Task: estimate the MACE-MPA-0 (machine-learned potential) result for the (11$\bar{2}$0) Na$_{2}$TaVSe$_{4}$ surface (space group P$\bar{6}$m2) (6.9-Å-thick slab).
Answer: surface energy 0.5 J/m2